At the HSE06 level, the selenium–boron complex (Se_Si–B_Si) in Si-I (lowest-energy structure taken separately for each charge) shows an ε(+1/0) − E_VBM at ΔV/V = -1.5% (hydrostatic) of 0.850 eV, an ε(+1/0) − E_VBM at ΔV/V = +1.5% (hydrostatic) of 0.865 eV, a (+1/0) transition level above the valence band maximum under -2% biaxial (001) in-plane strain, for the lowest-energy orientation of 0.729 eV, a (+1/0) transition level above the valence band maximum under +2% biaxial (001) in-plane strain, for the lowest-energy orientation of 0.687 eV, a CTL (+1/0) from the valence band edge at -1% strain, [110] uniaxial loading, most favourable orientation of 0.777 eV and a CTL (+1/0) from the valence band edge at +1% strain, [110] uniaxial loading, most favourable orientation of 0.817 eV.
According to HSE06, Sn on Zn's site in ZnTe (F-43m) (in its lowest form at each charge) (remark: not checked against measurements) has an ε(+1/0) − E_VBM at ΔV/V = -1.5% (hydrostatic) of 1.044 eV, an ε(+1/0) − E_VBM at ΔV/V = +1.5% (hydrostatic) of 1.015 eV, a Fermi level above E_V at which the stable charge state changes between +1 and 0, with -2% biaxial strain in the (001) plane of 0.981 eV, a Fermi level above E_V at which the stable charge state changes between +1 and 0, with +2% biaxial strain in the (001) plane of 0.908 eV, a (+1/0) charge transition level above the VBM at -1% strain under uniaxial stress along [110] of 0.981 eV and a (+1/0) charge transition level above the VBM at +1% strain under uniaxial stress along [110] of 0.994 eV.
According to HSE06, the zinc–nitrogen complex (Zn_In–N_O) in bixbyite In₂O₃ (Ia3̄) (lowest-energy structure taken separately for each charge) (remark: the supercell may bias an open shell's anisotropy; its two charges lie on unlike sites or axes; not checked against measurements) has an ε(+3/+2) − E_VBM at ΔV/V = -1.5% (hydrostatic) of 1.130 eV, an ε(+3/+2) − E_VBM at ΔV/V = +1.5% (hydrostatic) of 1.319 eV, a (+3/+2) transition level above the valence band maximum under -2% biaxial (001) in-plane strain, for the lowest-energy orientation of 1.090 eV, a (+3/+2) transition level above the valence band maximum under +2% biaxial (001) in-plane strain, for the lowest-energy orientation of 1.351 eV, a CTL (+3/+2) from the valence band edge at -1% strain, [110] uniaxial loading, most favourable orientation of 1.197 eV and a CTL (+3/+2) from the valence band edge at +1% strain, [110] uniaxial loading, most favourable orientation of 1.260 eV.
According to HSE06, Ag on Zn's site in wurtzite ZnO (P63mc) (in its lowest form at each charge) (remark: a doubtful electronic state; not checked against measurements) has an ε(+1/0) − E_VBM at ΔV/V = -1.5% (hydrostatic) of 0.287 eV, an ε(+1/0) − E_VBM at ΔV/V = +1.5% (hydrostatic) of 0.316 eV, a Fermi level above E_V at which the stable charge state changes between +1 and 0, with +2% biaxial strain in the (001) plane of 0.342 eV and a CTL (+1/0) from the valence band edge at -1% strain, [100] uniaxial loading, most favourable orientation of 0.290 eV.
According to HSE06, the vacancy–boron complex (V_Si–B_Si) in 3C-CSi (lowest-energy structure taken separately for each charge) (remark: the spin is unsure; the pair may not be bound; not checked against measurements) has an ε(-1/-2) − E_VBM at ΔV/V = -1.5% (hydrostatic) of 1.845 eV, an ε(-1/-2) − E_VBM at ΔV/V = +1.5% (hydrostatic) of 1.861 eV, a (-1/-2) transition level above the valence band maximum under -2% biaxial (001) in-plane strain, for the lowest-energy orientation of 1.754 eV, a (-1/-2) transition level above the valence band maximum under +2% biaxial (001) in-plane strain, for the lowest-energy orientation of 1.714 eV, a CTL (-1/-2) from the valence band edge at -1% strain, [110] uniaxial loading, most favourable orientation of 1.768 eV and a CTL (-1/-2) from the valence band edge at +1% strain, [110] uniaxial loading, most favourable orientation of 1.800 eV.
At the HSE06 level, the carbon–beryllium complex (C_N–Be_B) in zinc-blende BN (lowest-energy structure taken separately for each charge) (remark: the pair may not be bound; not checked against measurements) shows an ε(-1/-2) − E_VBM at ΔV/V = -1.5% (hydrostatic) of 3.301 eV, an ε(-1/-2) − E_VBM at ΔV/V = +1.5% (hydrostatic) of 3.254 eV, a (-1/-2) transition level above the valence band maximum under -2% biaxial (001) in-plane strain, for the lowest-energy orientation of 3.235 eV, a (-1/-2) transition level above the valence band maximum under +2% biaxial (001) in-plane strain, for the lowest-energy orientation of 3.055 eV, a CTL (-1/-2) from the valence band edge at -1% strain, [110] uniaxial loading, most favourable orientation of 3.263 eV and a CTL (-1/-2) from the valence band edge at +1% strain, [110] uniaxial loading, most favourable orientation of 3.238 eV.
At the HSE06 level, the vacancy–silicon complex (V_B–Si_B) in cubic AsB (F4̄3m) (lowest-energy structure taken separately for each charge) (remark: not checked against measurements) shows an ε(-1/-2) − E_VBM at ΔV/V = -1.5% (hydrostatic) of 1.235 eV, an ε(-1/-2) − E_VBM at ΔV/V = +1.5% (hydrostatic) of 1.227 eV, a (-1/-2) transition level above the valence band maximum under -2% biaxial (001) in-plane strain, for the lowest-energy orientation of 1.220 eV, a (-1/-2) transition level above the valence band maximum under +2% biaxial (001) in-plane strain, for the lowest-energy orientation of 1.110 eV, a CTL (-1/-2) from the valence band edge at -1% strain, [110] uniaxial loading, most favourable orientation of 1.234 eV and a CTL (-1/-2) from the valence band edge at +1% strain, [110] uniaxial loading, most favourable orientation of 1.211 eV.
At the HSE06 level, rhenium on the aluminum site (Re_Al) in α-Al₂O₃ (R3̄c) (lowest-energy structure taken separately for each charge) (remark: the supercell may bias an open shell's anisotropy; not checked against measurements) shows an ε(+1/0) − E_VBM at ΔV/V = -1.5% (hydrostatic) of 4.762 eV, an ε(+1/0) − E_VBM at ΔV/V = +1.5% (hydrostatic) of 4.739 eV, a Fermi level above E_V at which the stable charge state changes between +1 and 0, with -2% biaxial strain in the (001) plane of 4.697 eV, a Fermi level above E_V at which the stable charge state changes between +1 and 0, with +2% biaxial strain in the (001) plane of 4.562 eV, a CTL (+1/0) from the valence band edge at -1% strain, [100] uniaxial loading, most favourable orientation of 4.732 eV and a CTL (+1/0) from the valence band edge at +1% strain, [100] uniaxial loading, most favourable orientation of 4.710 eV.
According to HSE06, ruthenium on the indium site (Ru_In) in zinc-blende InP (F4̄3m) (lowest-energy structure taken separately for each charge) (remark: the spin is unsure) has an ε(0/-1) − E_VBM at ΔV/V = -1.5% (hydrostatic) of 1.277 eV, an ε(0/-1) − E_VBM at ΔV/V = +1.5% (hydrostatic) of 1.254 eV, a (0/-1) transition level above the valence band maximum under -2% biaxial (001) in-plane strain, for the lowest-energy orientation of 1.237 eV, a (0/-1) transition level above the valence band maximum under +2% biaxial (001) in-plane strain, for the lowest-energy orientation of 1.062 eV, a CTL (0/-1) from the valence band edge at -1% strain, [110] uniaxial loading, most favourable orientation of 1.195 eV and a CTL (0/-1) from the valence band edge at +1% strain, [110] uniaxial loading, most favourable orientation of 1.245 eV.
At the HSE06 level, the scandium–magnesium complex (Sc_Hf–Mg_Hf) in monoclinic HfO₂ (lowest-energy structure taken separately for each charge) (remark: the pair may not be bound; its two charges lie on unlike sites or axes; not checked against measurements) shows an ε(-1/-3) − E_VBM at ΔV/V = -1.5% (hydrostatic) of 1.695 eV, an ε(-1/-3) − E_VBM at ΔV/V = +1.5% (hydrostatic) of 1.618 eV, a Fermi level above E_V at which the stable charge state changes between -1 and -3, with -2% biaxial strain in the (001) plane of 1.784 eV, a Fermi level above E_V at which the stable charge state changes between -1 and -3, with +2% biaxial strain in the (001) plane of 1.579 eV, a (-1/-3) charge transition level above the VBM at -1% strain under uniaxial stress along [100] of 1.689 eV and a (-1/-3) charge transition level above the VBM at +1% strain under uniaxial stress along [100] of 1.619 eV.
At the HSE06 level, the lithium–boron complex (Li_Mg–B_Mg) in rock-salt MgO (lowest-energy structure taken separately for each charge) (remark: the supercell may bias an open shell's anisotropy; not checked against measurements) shows an ε(+1/0) − E_VBM at ΔV/V = -1.5% (hydrostatic) of 0.245 eV, an ε(+1/0) − E_VBM at ΔV/V = +1.5% (hydrostatic) of 0.282 eV, a (+1/0) transition level above the valence band maximum under -2% biaxial (001) in-plane strain, for the lowest-energy orientation of 0.132 eV, a (+1/0) transition level above the valence band maximum under +2% biaxial (001) in-plane strain, for the lowest-energy orientation of 0.247 eV, a CTL (+1/0) from the valence band edge at -1% strain, [110] uniaxial loading, most favourable orientation of 0.213 eV and a CTL (+1/0) from the valence band edge at +1% strain, [110] uniaxial loading, most favourable orientation of 0.225 eV.
According to HSE06, the sulfur–lithium complex (S_N–Li_Ga) in wurtzite GaN (lowest-energy structure taken separately for each charge) (remark: not checked against measurements) has an ε(+1/0) − E_VBM at ΔV/V = -1.5% (hydrostatic) of 0.357 eV, an ε(+1/0) − E_VBM at ΔV/V = +1.5% (hydrostatic) of 0.385 eV, a Fermi level above E_V at which the stable charge state changes between +1 and 0, with -2% biaxial strain in the (001) plane of 0.243 eV, a Fermi level above E_V at which the stable charge state changes between +1 and 0, with +2% biaxial strain in the (001) plane of 0.363 eV, a CTL (+1/0) from the valence band edge at -1% strain, [100] uniaxial loading, most favourable orientation of 0.313 eV and a CTL (+1/0) from the valence band edge at +1% strain, [100] uniaxial loading, most favourable orientation of 0.351 eV.
At the HSE06 level, the titanium–phosphorus complex (Ti_Hf–P_Si) in zircon-type HfO₄Si (lowest-energy structure taken separately for each charge) (remark: the supercell may bias an open shell's anisotropy; not checked against measurements) shows an ε(0/-1) − E_VBM at ΔV/V = -1.5% (hydrostatic) of 6.033 eV, an ε(0/-1) − E_VBM at ΔV/V = +1.5% (hydrostatic) of 5.735 eV, a Fermi level above E_V at which the stable charge state changes between 0 and -1, with -2% biaxial strain in the (001) plane of 6.203 eV, a Fermi level above E_V at which the stable charge state changes between 0 and -1, with +2% biaxial strain in the (001) plane of 5.550 eV, a CTL (0/-1) from the valence band edge at -1% strain, [100] uniaxial loading, most favourable orientation of 5.970 eV and a CTL (0/-1) from the valence band edge at +1% strain, [100] uniaxial loading, most favourable orientation of 5.814 eV.
According to HSE06, the yttrium–fluorine complex (Y_Ge–F_O) in alpha-quartz GeO₂ (lowest-energy structure taken separately for each charge) (remark: the supercell may bias an open shell's anisotropy; not checked against measurements) has an ε(+1/0) − E_VBM at ΔV/V = -1.5% (hydrostatic) of 1.219 eV, an ε(+1/0) − E_VBM at ΔV/V = +1.5% (hydrostatic) of 1.151 eV, a Fermi level above E_V at which the stable charge state changes between +1 and 0, with -2% biaxial strain in the (001) plane of 1.186 eV, a Fermi level above E_V at which the stable charge state changes between +1 and 0, with +2% biaxial strain in the (001) plane of 1.130 eV, a CTL (+1/0) from the valence band edge at -1% strain, [100] uniaxial loading, most favourable orientation of 1.203 eV and a CTL (+1/0) from the valence band edge at +1% strain, [100] uniaxial loading, most favourable orientation of 1.187 eV.
According to HSE06, the hafnium–aluminum complex (Hf_La–Al_La) in hexagonal La₂O₃ (lowest-energy structure taken separately for each charge) (remark: not checked against measurements) has an ε(+1/-1) − E_VBM at ΔV/V = -1.5% (hydrostatic) of 4.812 eV, an ε(+1/-1) − E_VBM at ΔV/V = +1.5% (hydrostatic) of 4.778 eV, a Fermi level above E_V at which the stable charge state changes between +1 and -1, with -2% biaxial strain in the (001) plane of 4.941 eV, a Fermi level above E_V at which the stable charge state changes between +1 and -1, with +2% biaxial strain in the (001) plane of 4.590 eV, a CTL (+1/-1) from the valence band edge at -1% strain, [100] uniaxial loading, most favourable orientation of 4.764 eV and a CTL (+1/-1) from the valence band edge at +1% strain, [100] uniaxial loading, most favourable orientation of 4.740 eV.
At the HSE06 level, the magnesium–chlorine complex (Mg_Ga–Cl_O) in beta-Ga₂O₃ (lowest-energy structure taken separately for each charge) (remark: the supercell may bias an open shell's anisotropy; not checked against measurements) shows an ε(+1/0) − E_VBM at ΔV/V = -1.5% (hydrostatic) of 0.467 eV, an ε(+1/0) − E_VBM at ΔV/V = +1.5% (hydrostatic) of 0.517 eV, a Fermi level above E_V at which the stable charge state changes between +1 and 0, with -2% biaxial strain in the (001) plane of 0.466 eV, a Fermi level above E_V at which the stable charge state changes between +1 and 0, with +2% biaxial strain in the (001) plane of 0.411 eV, a (+1/0) charge transition level above the VBM at -1% strain under uniaxial stress along [100] of 0.495 eV and a (+1/0) charge transition level above the VBM at +1% strain under uniaxial stress along [100] of 0.486 eV.
According to HSE06, titanium on the aluminum site (Ti_Al) in zinc-blende AlAs (lowest-energy structure taken separately for each charge) (remark: not checked against measurements) has an ε(0/-1) − E_VBM at ΔV/V = -1.5% (hydrostatic) of 1.704 eV, an ε(0/-1) − E_VBM at ΔV/V = +1.5% (hydrostatic) of 1.655 eV, a (0/-1) transition level above the valence band maximum under -2% biaxial (001) in-plane strain, for the lowest-energy orientation of 1.676 eV, a (0/-1) transition level above the valence band maximum under +2% biaxial (001) in-plane strain, for the lowest-energy orientation of 1.542 eV, a CTL (0/-1) from the valence band edge at -1% strain, [110] uniaxial loading, most favourable orientation of 1.637 eV and a CTL (0/-1) from the valence band edge at +1% strain, [110] uniaxial loading, most favourable orientation of 1.646 eV.
At the HSE06 level, the oxygen–calcium complex (O_N–Ca_Al) in wurtzite AlN (lowest-energy structure taken separately for each charge) (remark: not checked against measurements) shows an ε(+1/0) − E_VBM at ΔV/V = -1.5% (hydrostatic) of 0.520 eV, an ε(+1/0) − E_VBM at ΔV/V = +1.5% (hydrostatic) of 0.524 eV, a Fermi level above E_V at which the stable charge state changes between +1 and 0, with -2% biaxial strain in the (001) plane of 0.719 eV, a Fermi level above E_V at which the stable charge state changes between +1 and 0, with +2% biaxial strain in the (001) plane of 0.325 eV, a CTL (+1/0) from the valence band edge at -1% strain, [100] uniaxial loading, most favourable orientation of 0.562 eV and a CTL (+1/0) from the valence band edge at +1% strain, [100] uniaxial loading, most favourable orientation of 0.485 eV.
According to HSE06, Tc on Ga's site in zinc-blende GaAs (F-43m) (in its lowest form at each charge) (remark: a doubtful electronic state) has an ε(+1/0) − E_VBM at ΔV/V = -1.5% (hydrostatic) of 0.132 eV, an ε(+1/0) − E_VBM at ΔV/V = +1.5% (hydrostatic) of 0.164 eV, a Fermi level above E_V at which the stable charge state changes between +1 and 0, with -2% biaxial strain in the (001) plane of 0.063 eV, a Fermi level above E_V at which the stable charge state changes between +1 and 0, with +2% biaxial strain in the (001) plane of 0.046 eV, a (+1/0) charge transition level above the VBM at -1% strain under uniaxial stress along [110] of 0.087 eV and a (+1/0) charge transition level above the VBM at +1% strain under uniaxial stress along [110] of 0.118 eV.
According to HSE06, the tantalum–magnesium complex (Ta_Hf–Mg_Hf) in hafnium zirconium oxide HfZrO₄ (Pc) (ordered alloy, ground-state structure in each charge state) (remark: the supercell may bias an open shell's anisotropy; its two charges lie on unlike sites or axes; not checked against measurements) has an ε(-1/-2) − E_VBM at ΔV/V = -1.5% (hydrostatic) of 5.056 eV, an ε(-1/-2) − E_VBM at ΔV/V = +1.5% (hydrostatic) of 4.949 eV, a Fermi level above E_V at which the stable charge state changes between -1 and -2, with -2% biaxial strain in the (001) plane of 5.071 eV, a Fermi level above E_V at which the stable charge state changes between -1 and -2, with +2% biaxial strain in the (001) plane of 4.945 eV, a (-1/-2) charge transition level above the VBM at -1% strain under uniaxial stress along [100] of 4.976 eV and a (-1/-2) charge transition level above the VBM at +1% strain under uniaxial stress along [100] of 5.018 eV.
According to HSE06, Ge on C's site next to interstitial C in C (Fd-3m) (in its lowest form at each charge) (remark: the spin is unsure) has an ε(0/-1) − E_VBM at ΔV/V = -1.5% (hydrostatic) of 3.042 eV, an ε(0/-1) − E_VBM at ΔV/V = +1.5% (hydrostatic) of 3.043 eV, a (0/-1) transition level above the valence band maximum under -2% biaxial (001) in-plane strain, for the lowest-energy orientation of 2.799 eV, a (0/-1) transition level above the valence band maximum under +2% biaxial (001) in-plane strain, for the lowest-energy orientation of 2.784 eV, a CTL (0/-1) from the valence band edge at -1% strain, [110] uniaxial loading, most favourable orientation of 2.936 eV and a CTL (0/-1) from the valence band edge at +1% strain, [110] uniaxial loading, most favourable orientation of 2.955 eV.
At the HSE06 level, the silicon–hafnium complex (Si_N–Hf_Si) in beta-N₄Si₃ (lowest-energy structure taken separately for each charge) (remark: the pair may not be bound; the supercell may bias an open shell's anisotropy; not checked against measurements) shows an ε(0/-1) − E_VBM at ΔV/V = -1.5% (hydrostatic) of 3.374 eV, an ε(0/-1) − E_VBM at ΔV/V = +1.5% (hydrostatic) of 3.372 eV, a Fermi level above E_V at which the stable charge state changes between 0 and -1, with -2% biaxial strain in the (001) plane of 3.329 eV, a Fermi level above E_V at which the stable charge state changes between 0 and -1, with +2% biaxial strain in the (001) plane of 3.409 eV, a CTL (0/-1) from the valence band edge at -1% strain, [100] uniaxial loading, most favourable orientation of 3.352 eV and a CTL (0/-1) from the valence band edge at +1% strain, [100] uniaxial loading, most favourable orientation of 3.363 eV.